{"formula": "ordered CdS0.5Se0.5 (100)", "sg": "P4/nmm", "case": "thickness t = 10.0 Å", "xc": "r2SCAN+D4", "remark": "doubtful: it includes the strain energy of another functional's geometry", "γ_surf [J/m2]": 0.79}
{"formula": "In2AlSb2As (11-20)", "sg": "P3m1", "case": "thickness t = 8.9 Å", "xc": "MACE-MPA-0 (machine-learned potential)", "γ_surf [J/m2]": 0.42}
{"formula": "Zn2HfSnO6 (010)", "sg": "P21/c", "case": "thickness t = 5.4 Å", "xc": "PBEsol", "γ_surf [J/m2]": 1.17}
{"formula": "Co2Pd (110)", "sg": "I4/mmm", "case": "thickness t = 3.7 Å", "xc": "MACE-MPA-0 (machine-learned potential)", "γ_surf [J/m2]": 1.85}
{"formula": "ordered Al0.5Ga0.5As (110)", "sg": "P4/mmm", "case": "thickness t = 10.7 Å", "xc": "PBE", "γ_surf [J/m2]": 0.32}
{"formula": "SrCdAlSi2 (11-20)", "sg": "P3m1", "case": "thickness t = 8.6 Å", "xc": "PBE", "γ_surf [J/m2]": 0.72}
{"formula": "hcp silver (0001)", "sg": "P63/mmc", "case": "thickness t = 9.5 Å", "xc": "WC", "γ_surf [J/m2]": 0.97, "expt.": "Ag (Fm-3m): mean surface energy = 1.14 J/m² (crystal-vapor)"}
{"formula": "GaBP2", "sg": "P3m1", "case": "(11-20) surface, 7.0 Å film", "xc": "SCAN", "remark": "doubtful: it includes the strain energy of another functional's geometry", "γ_surf [J/m2]": 0.56}
{"formula": "Ru", "sg": "Fm-3m", "case": "(001) surface, 9.4 Å film", "xc": "CHGNet 0.3.0 (machine-learned potential)", "γ_surf [J/m2]": 2.01}
{"formula": "RuCoSi2 (110)", "sg": "P4/mmm", "case": "thickness t = 8.1 Å", "xc": "MACE-MPA-0 (machine-learned potential)", "γ_surf [J/m2]": 1.36}
{"formula": "Al2AsBi (11-20)", "sg": "R3m", "case": "thickness t = 6.4 Å", "xc": "PBEsol", "γ_surf [J/m2]": 0.56}
{"formula": "ordered W0.5Mo0.5 (001)", "sg": "P21/m", "case": "thickness t = 15.6 Å", "xc": "LDA", "remark": "doubtful: it includes the strain energy of another functional's geometry", "γ_surf [J/m2]": 3.39}